{"compound": "hydroxylated hexagonal La2O3(0001) surface with 10.0 OH/nm²", "system": "band of the O-H stretch of weakly hydrogen-bonded OH bonded to Hf and two La (one mode per cell) at the reacting site after the step O-H* + HfCl4 → O-HfCl3* + HCl, 1.2 nm² cell", "method": "DFT (PBEsol)", "remark": "not checked against measurements; one of several forms of this termination; the product may have lower forms; rough, from few k-points", "infrared intensity (per cell, summed over both in-plane directions) [km/mol]": 16}
{"compound": "β-Si3N4(0001) functionalized with NH2 at 6.0/nm² and NH at 6.0/nm²", "system": "band of the bend of CH bonded to two C and Ru (mixed with the C-C stretch of CH bonded to two C and Ru; the 2nd highest in wavenumber of 4 such; one mode per cell) at the reacting site after the step N-H* + Ru(EtCp)(dmpd) → N-Ru(EtCp)* + Hdmpd (dmpd = 2,4-dimethylpentadienyl), 1.5 nm² cell", "method": "r2SCAN+rVV10", "remark": "not checked against measurements; the product may have lower forms", "infrared intensity (per cell, field normal to the surface) [km/mol]": 0.8}
{"compound": "alpha-cristobalite SiO2 (101) surface carrying 4.9 × 10¹⁴ single silanols/cm²", "system": "band of the bend of OH bonded to Si (mixed with the motion of the slab's own bonds; the lower in wavenumber of 2 such; one mode per cell) at the reacting site before the step O-SiH2I* + H2O → O-SiH2(OH)* + HI (earlier: SiH2I2 binds at O-H and loses I as HI), 1.6 nm² cell", "method": "r2SCAN+rVV10", "remark": "not checked against measurements; less sure, as it couples to atoms that were held", "infrared intensity (per cell, field normal to the surface) [km/mol]": 4.9}
{"compound": "bare Al(111)", "system": "band of the Al-Cl stretch of Cl bonded to Al (one mode per cell) at the reacting site after the step MoCl4* → MoCl3* + Cl* (earlier: MoCl5 dissociates at its bond to Cl), 1.1 nm² cell", "method": "DFT (PBEsol)", "remark": "not checked against measurements; the product may have lower forms", "infrared intensity (per cell, field normal to the surface) [km/mol]": 31}
{"compound": "bare Ir(111)", "system": "band of the symmetric C-H stretch of CH3 bonded to Ir (one mode per cell) at the reacting site before the step Me* → CH2* + H* (earlier: Me is adsorbed alone), 1.0 nm² cell", "method": "rev-vdW-DF2", "remark": "not checked against measurements", "infrared intensity (per cell, field normal to the surface) [km/mol]": 2.9}
{"compound": "amorphous InGaZnO4 with 6.9 OH per nm²", "system": "band of the symmetric C-H stretch of CH3 bonded to Al (one mode per cell) at the reacting site after the step O-H* + O-AlMe2* → (O)2AlMe* + CH4 (earlier: AlMe3 monomer binds at O-H and loses Me as CH4), 1.2 nm² cell", "method": "rev-vdW-DF2", "remark": "not checked against measurements; one small patch, and a learned potential made the glass; the product may have lower forms", "infrared intensity (per cell, field normal to the surface) [km/mol]": 2.0}
{"compound": "hydroxylated α-Al2O3(0001) surface with 15.3 bridging OH groups per nm²", "system": "band of the bend of OH bonded to two Al and Hf (the higher in wavenumber of 2 such; 2 modes per cell) at the reacting site before the step O-H* + O-Hf(OH)3* → (O)2Hf(OH)2* + H2O (earlier: HfCl4 binds at O-H and loses Cl as HCl, then H2O replaces the grafted group's Cl with OH, releasing HCl (three times)), 1.4 nm² cell", "method": "rev-vdW-DF2", "remark": "not checked against measurements", "infrared intensity (per cell, field normal to the surface) [km/mol]": 68}
{"compound": "otherwise H-covered Si(110)", "system": "band of the Si-H stretch of SiH2 bonded to Cl and Ge (the higher in wavenumber of 2 such; one mode per cell) at the reacting site after the step SiH2Cl2(g) → SiH2Cl* + Cl* (at two bonded surface atoms (bare Si and bare Ge)), 1.3 nm² cell", "method": "DFT (PBEsol)", "remark": "not checked against measurements; the product may have lower forms", "infrared intensity (per cell, field normal to the surface) [km/mol]": 0.8}
{"compound": "bare molybdenum (110) substrate", "system": "band of the bend of OH bonded to three Mo (the higher in wavenumber of 2 such; one mode per cell) at the reacting site before the step OH* → O* + H* (earlier: OH is adsorbed alone), 1.1 nm² cell", "method": "DFT (PBEsol)", "remark": "not checked against measurements", "infrared intensity (per cell, field normal to the surface) [km/mol]": 0.0}
{"compound": "bare ruthenium (0001) substrate", "system": "band of the torsion of CH3 bonded to N (the higher in wavenumber of 2 such; 6 modes per cell) at the reacting site after the step Ta(NMe2)5 → Ta(NMe2)4* + NMe2*, 1.0 nm² cell", "method": "r2SCAN+rVV10", "remark": "not checked against measurements; the product may have lower forms", "infrared intensity (per cell, field normal to the surface) [km/mol]": 0.3}
{"compound": "clean Ge(100)-p(2×2) with buckled dimers", "system": "band of the Ge-O stretch of O bonded to Ge and Mo (one mode per cell) at the reacting site before the step MoO2Cl* → MoO2* + Cl* (earlier: MoO2Cl2 dissociates at its bond to Cl), 1.3 nm² cell", "method": "DFT (PBEsol)", "remark": "not checked against measurements", "infrared intensity (per cell, field normal to the surface) [km/mol]": 4.9}
{"compound": "a-HfO2 terminated by OH at an areal density of 6.7 nm⁻²", "system": "band of the O-H stretch of OH bonded to two Hf (one mode per cell) at the reacting site after the step O-H* + MoO2Cl2 → O-MoO2Cl* + HCl, 1.2 nm² cell", "method": "DFT (PBEsol)", "remark": "not checked against measurements; one small patch, and a learned potential made the glass; the product may have lower forms", "infrared intensity (per cell, field normal to the surface) [km/mol]": 24}